Calculated properties

optB88-vdW//rev-vdW-DF2 gives breakdown of CHCHCHCHCH already adsorbed on Co/Si-terminated CoSi$_2$(110) into CHCHCH* and C$_2$H$_2$* (remark: the same calculation in rev-vdW-DF2 missed its lab check) an activation energy (E$_a$) relative to the adsorbed reactant state of 0.95 eV. r2SCAN predicts that the ($\mathrm{Al_{La}}$–$\mathrm{H_{i}}$) defect complex in hexagonal La$_2$O$_3$ (charge +1, C1 but nearly Cs symmetry, local vibrational mode: the 5th highest of 7, mainly a stretch of O-Al) (remark: its lab check passed, but had no case like this) has a ¹⁶O → ¹⁸O isotope shift of the harmonic frequency for an O atom 1.80 Å from the defect Al atom of -16.3 cm-1. r²SCAN on r²SCAN+rVV10 geometries gives a surface Ga atom (bonded to 4 O, and to S of the adsorbate; 1.9 Å below the adsorbate-free surface's top heavy atom) beside the adsorbed product of the step OH* + H2S → SH* + H2O on hydroxyl-terminated beta-Ga$_2$O$_3$ (010) surface carrying 5.8 OH/nm² at terminal sites and 5.8 OH/nm² at bridging sites (areal coverage of 0.73 per square nanometer) (remark: the product may have lower forms) an initial-state Bader charge of Ga (no core hole) of 1.80 e and a net Bader charge of the core-ionized gallium atom, core-hole charge included of 2.13 e. PBEsol ΔSCF on r²SCAN geometries gives the ($\mathrm{Mg_{Ti}}$–$\mathrm{Nb_{Ti}}$) defect complex in tetragonal SrTiO$_3$ (charge -1, atom: Nb with 6 O at 1.90 to 2.01 Å, part of the defect) (remark: such values missed their lab check, which had only other elements) a ΔE$_B$(Nb 3d) relative to Nb_Ti (q = +1) of -0.07 eV. PBEsol on r²SCAN geometries predicts that Hf substituting for Ta in amorphous Cu$_{50}$Ta$_{50}$ (mean across local environments, one per site) (remark: not checked against measurements; a learned potential made the glass; only 2 sites gave a value) has a substitutional formation energy referenced to bulk Hf and bulk Ta of -0.08 eV. DD-PBE0 on r²SCAN geometries predicts that interstitially incorporated La in amorphous Si$_4$O$_5$N$_2$ (charge state +1, E$_F$ at midgap, averaged over the lowest-energy site of each cell) (remark: not checked against measurements; a learned potential made the glass) has a solution energy relative to a free La atom of -6.78 eV. rev-vdW-DF2 gives the reaction CH3OH* → CH2OH* + H* on Ru(10-15) precovered with 8.9 CO per nm² (1.35 nm² cell) (remark: this method missed its lab check on clean surfaces' barriers; the barrier may be too high, as the path starts above the reactants' lowest state; the layer rearranges into a higher form than its reference, and a lower one may exist; the search may have missed a lower arrangement of the layer; any barrier to entering the layer is left out) a saddle-point energy with respect to the gaseous reactant of -0.17 eV. HSE06 predicts that the ($\mathrm{Li_{Zn}}$–$\mathrm{Li_{Zn}}$) defect complex in InGaZnO$_4$ [#10] (Ga and Zn ordered in rows, charge -1, spin 1/2, about Cs symmetry, nucleus: O with 2 Ga at 1.86 to 2.12 Å and 2 Zn at 2.03 Å, 2.67 Å from the atom with the most spin) has a ¹⁷O A$_{iso}$ of -5.46 MHz, an axial component of the ¹⁷O hyperfine tensor, (A∥ − A$_{iso}$)/2 of -7.73 MHz, a nuclear quadrupole coupling constant of ¹⁷O of -2.74 MHz, an EFG asymmetry parameter η of 0.20, a spin density integrated over the atom's Voronoi cell of 0.040 electrons and a spin-up minus spin-down s occupation in the atom's PAW sphere of 0.001 electrons.